{"formula": "rhombohedral LaAlO3", "sg": "R-3c, #167", "case": "at 6 GPa", "xc": "DFT (PBEsol)", "remark": "doubtful: the differences between the cells may be largely numerical noise or rounding", "minimum optical phonon frequency ω_min at the Γ point (imaginary modes negative) [cm^-1]": 27.11}
{"formula": "α-Hf", "case": "+3% [0001]/[11-20] shear strain", "xc": "r2SCAN meta-GGA", "minimum optical phonon frequency ω_min at the Γ point (imaginary modes negative) [cm^-1]": 82.11}